Calculated properties

Q: What does PW6B95-D3(BJ)//ωB97X-D3(BJ) give for the gas-phase silylation Pt(acac)2 + SiH4 → Pt(SiH3)(acac) + Hacac (Hacac: acetylacetone (enol), acac: acetylacetonate) (remark: not checked against measurements; a far lower saddle may exist)?
A: The 298 K enthalpy of the transition structure for elementary step 1 of 2 on the singlet PES relative to infinitely separated reactants is 110.7 kJ mol⁻¹.

Q: What does r2SCAN+rVV10 give for a free-standing (011) slab of polar orthorhombic (Pca21) ZrO$_2$ with 8 cation layers (polar axis c, in-plane lattice relaxed, with areas as cut, with 1 × (OH⁻ added on the positive face and H⁺ added on the negative face) per 38 Å² cell) (remark: not checked against measurements; sensitive to the arrangement of H; the k-mesh can miss a band edge)?
A: The ionization potential (IP) on the positive-polarization side is 7.05 eV, the ionization potential of the negatively polarized surface is 6.20 eV, the electron affinity χ of the positively poled surface is 2.91 eV, the electron affinity χ of the negatively poled surface is 2.06 eV and the calculated band gap (counting any surface states) is 4.14 eV.

Q: What does transition-state theory on rev-vdW-DF2//r2SCAN+rVV10 give for tetrakis(dimethylamido)hafnium adsorbed on a full inhibitor layer of ethanol (bound by EtOH → C2H5O* + ½ H2; 5.7 per nm²) on bare Ru(0001) surface (A = 1.57 nm², P = 10 Pa) (remark: not checked against measurements; with estimated vibrations)?
A: The lg θ$_{eq}$ for molecular adsorption at 250 °C, with no reactions considered is -10.9.

Task: estimate the r2SCAN+rVV10 result for the SeWS/SWSe bilayer of Janus WSSe in the AbA BcB configuration (site order: bottom to top, uppercase = anion) (remark: not checked against measurements).
Answer: areal density of electrons transferred from the bottom to the top layer 1.98 ×10¹² cm⁻²

Q: What does DFT (r2SCAN) give for an ordered alloy with Be substituting for 1 of 16 Si atoms in Si in Fd$\bar{3}$m, no. 227 (charge-neutral Si$_{15}$Be cell with F$\bar{4}$3m symmetry, sheared on the (111) plane in the [11$\bar{2}$] direction, remaining stresses relaxed to zero)?
A: The Cauchy shear stress τ under 1.4% shear deformation is 0.54 GPa, the Cauchy shear stress τ under 3.5% shear deformation is 1.20 GPa, the Cauchy shear stress τ under 7% shear deformation is 2.49 GPa, the Cauchy shear stress τ under 10.5% shear deformation is 3.74 GPa, the Cauchy shear stress τ under 14% shear deformation is 5.02 GPa and the Cauchy shear stress τ under 17.5% shear deformation is 6.15 GPa.

Q: What does r2SCAN+rVV10 give for an F atom (bonded to Hf, and to Hf of the surface; one of 3 alike) of intact adsorbed HfF4 on amorphous HfO2 with 6.7 OH per nm² (coverage 0.84 per nm²) (remark: one small patch, and a learned potential made the glass)?
A: The internuclear distance of the fluorine-hafnium bond is 2.10 Å, the F–Hf bond length to the surface is 2.21 Å and the height above the topmost non-hydrogen atom of the adsorbate-free surface is -1.6 Å.

Task: estimate the r2SCAN+rVV10 result for SF$_4$ on a β-Si$_3$N$_4$(0001) substrate with NH$_2$ and NH areal densities of 6.0 and 6.0 nm⁻², respectively (coverage 0.67 × 10¹⁴ cm⁻², molecular state).
Answer: net QTAIM charge of the adsorbate -0.27 e and change in vacuum level on adsorption 0.89 eV

Q: What does LAK on r2SCAN geometries give for an In atom (bonded to 5 O; 3.90 Å from the defect) at interstitial H (charge -1; as H on metal; nearest metals Ga at 1.7 Å, In at 2.0 Å, In at 2.4 Å, In at 3.2 Å and Ga at 3.4 Å) in amorphous InGaZnO4 of low density (4.75 g/cm³) (remark: such values missed their lab check, which had only other elements; a learned potential made the glass; usually not the lowest form at this charge)?
A: The ¹¹⁵In quadrupolar coupling constant C_Q is -180 MHz.

Q: What does harmonic transition-state theory on RPBE//rev-vdW-DF2 give for breakdown of SiF(CH$_3$)$_3$ already adsorbed on molybdenum (110) into SiF(CH$_3$)$_2$* and CH$_3$* (remark: a lower path, on which other bonds change too, may exist; the reactant is unbound in this method, so this means little)?
A: The log10 of the forward rate constant in s⁻¹ at 200 °C is -5.7, the log10 of the forward rate constant in s⁻¹ at 300 °C is -2.6 and the log10 of the forward rate constant in s⁻¹ at 400 °C is -0.4.

Task: estimate the r2SCAN-D4//ωB97X-D3(BJ) result for the addition channel of the gas-phase RuOF$_4$ + H$_2$O reaction leading to Ru(OH)$_2$F$_4$ (remark: not checked against measurements; spin-contaminated).
Answer: activation enthalpy ΔH‡ at 298 K for the singlet pathway from isolated reactants 99.6 kJ mol⁻¹

Q: What does rev-vdW-DF2 give for Al(CH3CH(CH3)O)I adsorbed on Al-terminated Al3Ti(110)?
A: The net atoms-in-molecules (AIM) charge of the adsorbate is -0.70 e, the ΔΦ upon adsorption (1 adsorbate per 1.4 nm²) is -0.21 eV and the maximum harmonic vibrational wavenumber of the adsorbate is 3017 cm^-1.

Q: What does RPBE on rescaled r2SCAN geometries give for a free-standing 0.93 nm diameter [100] nanowire of RuSi in Pm-3m (16 atoms per repeat, as Ru8Si8, 300 K, current along the wire) (remark: not checked against measurements; functionals differ widely on its moments; its moments gain little, and may vanish with more k-points)?
A: The ballistic-limit conductance (chemical potential shift Δμ = -0.2 eV) is 7.95 G₀, the ballistic-limit conductance (chemical potential shift Δμ = -0.1 eV) is 8.81 G₀, the ballistic-limit conductance (chemical potential shift Δμ = +0.1 eV) is 5.43 G₀ and the ballistic-limit conductance (chemical potential shift Δμ = +0.2 eV) is 6.47 G₀.

Task: estimate the hybrid DFT (HSE06) result for Re on Al's site in wurtzite AlN in P63mc (in its lowest form at each charge) (remark: not checked against measurements).
Answer: relaxation volume at charge +1, Fermi level at the top of the valence band 4.0 Å³, relaxation volume ΔV$_{rel}$ of the +1 charge state, Fermi energy at the conduction band edge 11.0 Å³, rate of change of the formation energy with equibiaxial tensile strain in (001), charge +1, Fermi level at the top of the valence band -69 meV/%, strain derivative of the defect formation energy for uniaxial stress along [100] (tensile strain positive), charge state +1, E$_F$ at the VBM, minimum over defect orientations -34 meV/% and maximum strain derivative of the defect formation energy over orientations, uniaxial tension along [100], charge state +1, Fermi level at the VBM -14 meV/%

Task: estimate the r2SCAN+rVV10 result for Mg and Zr co-doped wurtzite AlN (16.7% and 16.7% of cation sites, respectively) ((0001) monodomain film, in-plane biaxial strain -2%, a single quasi-random Al$_{32}$Mg$_8$Zr$_8$N$_{48}$ configuration) (remark: not checked against measurements).
Answer: stiffness tensor element c$_{11}$ 324 GPa, stiffness tensor element c$_{12}$ 155 GPa, stiffness tensor element c$_{13}$ 124 GPa, stiffness tensor element c$_{33}$ 284 GPa and stiffness tensor element c$_{44}$ 84 GPa

Task: estimate the ωB97M-V//ωB97X-D3(BJ) result for the gas-phase dissociation PCl2(NEt2) → PCl(NEt2) + Cl (remark: not checked against measurements).
Answer: bond dissociation energy (BDE) at 0 K 3.57 eV

Task: estimate the PBE0-D3(BJ)/SMD//B3LYP-D4 result for aqueous-phase silicon–nitrogen bond hydrolysis assisted by H$_3$PO$_4$ in silicon nitride modeled as the Si(NH$_2$)(OH)$_2$-N(SiH$_3$)$_2$ cluster (3 extra explicit H2O, [etchant] = 1 M, associative pathway) (remark: this method missed its lab check).
Answer: Gibbs free energy of the fourth transition state (Si-N bond cleavage) relative to the separated reactants at 25 °C 1.3 kJ mol⁻¹ and free energy of the product complex with respect to the isolated reactants at 25 °C -42.0 kJ mol⁻¹

Task: estimate the ωB97X-D3(BJ) result for the vapor-phase oxidative addition (OA) step W(CO)$_5$ + NH$_3$ → WH(NH$_2$)(CO)$_5$.
Answer: ΔS$_{rxn}$ at 298 K and 1 bar -134.0 J/(mol K) and ΔZPE of reaction -4.4 kJ mol⁻¹

Task: estimate the ωB97X-D3(BJ) result for gaseous GaCl2(OtBu) (name: (tert-butoxo)dichlorogallium).
Answer: ZPVE 3.521 eV

Q: What does LAK give for NiZr$_2$P in P2$_1$/m, no. 11 (after r2SCAN structural relaxation, unit cell with b < a < c)?
A: The average Fermi velocity is 3.64 ×10⁵ m/s.

Q: What does DFT (r2SCAN) give for a regular Ga-O bond near the interface of Al2O3 on GaN(0001) (0.1 Å into the amorphous Al2O3 from interface 1, the Ga face, (0001), of GaN against Al2O3, total charge 0, reaction: Ga-O + H2 → Ga-H + H-O) (remark: one path at one site in one model; only H's modes are counted; not checked against measurements)?
A: The change in forward barrier height due to zero-point energy, for hydrogen is -0.045 eV, the ZPE(TS) − ZPE(initial state), D isotope is -0.032 eV, the zero-point vibrational energy correction to the reverse activation barrier, ordinary hydrogen (¹H) is -0.112 eV, the zero-point correction to the reverse barrier with deuterium is -0.079 eV, the zero-point energy correction to the reaction energy, with hydrogen is 0.067 eV and the zero-point energy correction to the reaction energy, with deuterium is 0.048 eV.

Q: What does r2SCAN-D4//PBE0-D3(BJ) give for the gas-phase reaction ScCp2Cl → ScCp2 + Cl (remark: not checked against measurements)?
A: The reaction enthalpy at 298 K is 491.9 kJ mol⁻¹.

Task: estimate the ωB97M-V/SMD//B3LYP-D4 result for the aqueous cleavage of the Si-O bond of SiH-O at a corner of the cage Si4O6, whose other corners bear H (a cluster model of hydrogen silsesquioxane) by H3PO4 (3 extra explicit H2O, [etchant] = 1 M, associative pathway) (remark: this method missed its lab check).
Answer: Gibbs energy change ΔG for forming the prereaction complex from the separated reactants at 25 °C 29.9 kJ mol⁻¹, free energy of the adduct intermediate relative to the isolated reactants at 25 °C 43.1 kJ mol⁻¹, free energy of the second transition state (Si–O bond breaking and 2 hydrogen transfers) with respect to the isolated reactants at 25 °C 44.5 kJ mol⁻¹ and free energy of the product complex with respect to the isolated reactants at 25 °C -49.6 kJ mol⁻¹

Task: estimate the CCSD(T)//ωB97X-D3(BJ) result for gaseous ZnH(NMe2) (name: (dimethylamido)hydridozinc) (remark: not checked against measurements; the ion is at best metastable).
Answer: adiabatic electron affinity (EA_a) -0.26 eV and anion vertical detachment energy 0.66 eV

Q: What does DFT (r2SCAN) give for a Si dangling bond (backed by three O) with added OH near the interface of SiO2 on Si0.75Ge0.25(110) strained to Si (4.3 angstroms inside the SiO$_2$ (amorphous) from interface 2) (remark: one site in one model; the site was built around H, so may be tight; a lower structure may be missing; not checked against measurements)?
A: The E$_b$ (positive if bound) relative to an isolated OH radical at fixed charge 0 is 6.02 eV, the binding energy (positive if bound) relative to a free OH radical (Fermi level at the VBM of Si0.75Ge0.25) is 5.73 eV, the binding energy (positive if bound) relative to a free OH radical (Fermi level at mid-gap of Si0.75Ge0.25) is 6.00 eV and the binding energy (positive if bound) relative to a free OH radical (Fermi level at the CBM of Si0.75Ge0.25) is 6.02 eV.

Task: estimate the HSE06 ΔSCF on r2SCAN geometries result for an O atom (neighbours Zn at 1.93 Å (which has 4 O), Zn at 2.02 Å (5 O), Zn at 2.05 Å (4 O), In at 2.12 Å (5 O)) in a-InGaZnO (In:Ga:Zn = 1:3:6) (pristine structure from quench run 3) (remark: not checked against measurements; a learned potential made the glass).
Answer: E$_B$(O 1s) − ⟨E$_B$(O 1s, defect-free film)⟩ -0.87 eV

Task: estimate the r2SCAN+rVV10 result for the removal of one surface atom as Si(g) on 4H-SiC(0001), with one H on each top Si atom, after adsorbing 6.1 O per nm² (0.98 nm² cell) (remark: not checked against measurements; a rebuilt layer, which a real surface needn't reach; an upper bound; on the hexagonally stacked one of this polytype's two terraces; this coverage is unstable against its neighbours, or a lower structure was missed).
Answer: removal energy at the easiest site found, with any ligands taken from the surface 11.32 eV

Q: What does optB88-vdW//rev-vdW-DF2 give for dissociation of adsorbed MoF$_4$ into MoF$_3$* and F* on Si-terminated Mo$_3$Si(110) (remark: this method puts whole depositions too far uphill; a bond is so stretched that an adsorbate may be little more than its pieces)?
A: The ΔE$_{rxn}$ (species adsorbed separately) is -0.45 eV.

Q: What does rev-vdW-DF2 give for the reaction Cu(hfac)(vtms)* → Cu(CF3C(O)CC(CF3)O)(vtms)* + H* on Al-terminated θ-CuAl2(001) precovered with 15.9 Al per nm² (1.83 nm² cell, hfac: hexafluoroacetylacetonate, vtms: vinyltrimethylsilane, SiC5H12) (remark: this method missed its lab check on clean surfaces' barriers; the barrier may be far too high, as the path may not begin at the reactant's lowest pose)?
A: The transition-state level on the energy profile, with the gas-phase reactant as zero is -0.33 eV.

Task: estimate the rev-vdW-DF2 on r2SCAN+rVV10 geometries result for one Y atom on free-standing pristine monolayer GaS (remark: not checked against measurements; assumes that the spin changes freely; a lower state that displaces an atom of the sheet isn't counted).
Answer: E$_b$ for penetration through the sheet, from the most stable site 1.55 eV

Q: What does harmonic transition-state theory on r2SCAN+rVV10//rev-vdW-DF2 give for the dissociation of SiH$_2$I$_2$* into SiHI$_2$* and H* on the Si-terminated HfSi(210) surface (lattice parameters b < c < a) (remark: the same calculation in rev-vdW-DF2 missed its lab check on barriers; it probably has a faster way to split)?
A: The log10 of the forward rate constant in s⁻¹ at 200 °C is 11.1, the log10 of the forward rate constant in s⁻¹ at 300 °C is 11.4, the log10 of the forward rate constant in s⁻¹ at 400 °C is 11.7 and the common logarithm of the reaction probability per molecule striking the surface from the gas at 300 °C is 0.0.

Task: estimate the PBE0-D3(BJ)//ωB97X-D3(BJ) result for gaseous SnH3(NCO) (name: trihydrido(isocyanato)tin) (remark: not checked against measurements).
Answer: ionisation energy (vertical) 10.37 eV, adiabatic IE 10.04 eV, adiabatic electron affinity (EA_a) 0.58 eV and anion vertical detachment energy 2.31 eV

Task: estimate the hybrid DFT (HSE06) result for interstitial Ru in ceria (CeO2) in Fm-3m (remark: this charge state isn't settled).
Answer: r$_{min}$(Ru–O), charge state q = +4 2.12 Å, r$_{min}$(Ru–O), charge state q = +3 2.10 Å and r$_{min}$(Ru–O), charge state q = +2 2.10 Å